Computed values

ωB97X-D3(BJ) gives the post-reactive complex for Ti(CH₃)₃Cl + Al(CH₃)₃ → Ti(CH₃)₄ + Al(CH₃)₂Cl (ligand exchange, gas phase) (total electron spin 0) a Ti-Cl distance (bond that the reaction breaks) of 2.42 Å, a Ti-Cl Mayer bond order (bond that the reaction breaks) of 0.63, a Al-C distance (bond that the reaction breaks) of 2.05 Å, a Al-C Mayer bond order (bond that the reaction breaks) of 0.71, a Ti-C distance (bond that the reaction forms) of 2.41 Å and a Ti-C Mayer bond order (bond that the reaction forms) of 0.45. ωB97X-D3(BJ) gives the gas-phase protolysis Ti(N(CH3)2)2Cl2 + HCl → Ti(N(CH3)2)Cl3 + HN(CH3)2 a Ti-Cl distance (new bond in the first product) of 2.20 Å, a Ti-Cl Mayer bond order (new bond in the first product) of 1.08, a Hirshfeld charge on the Ti in the first product of 0.43 e, a H-N distance (new bond in the second product) of 1.01 Å and a H-N Mayer bond order (new bond in the second product) of 0.98.